Calculated properties

Crystal, Symmetry, Case, Method, Remark, Result
Cs3H2F, I4/mmm, "S substituting for F, 1 in 5", DFT (r2SCAN), -, net spin moment of the cell 0.999 μB; largest spin moment on one atom 0.334 μB
SrPbBaBN3, I4/mmm, -, WC, doubtful: the cell and its end members may not have kept one structure, energy of mixing from Sr2BaBN3 and Pb2BaBN3 in the P4/mmm structure -31.97 meV/atom